At the MACE-MPA-0 (machine-learned potential) level, rhombohedral VCoNiSi3 (R3m) shows an energy of formation of -0.4 eV per atom.
According to MACE-MPA-0 (machine-learned potential), orthorhombic NbPd3 (Pmmn) has an energy of formation of -0.4 eV per atom.
At the GGA-PBEsol level, orthorhombic TiSnS4 (P2221) (superlattice with 2/2 periodicity) shows an energy of formation of -0.7 eV per atom.
At the HSE06 level, Mg4ZnSiAl4 (Pmma) (2 + 2 superlattice) shows an energy of formation of 0.1 eV per atom.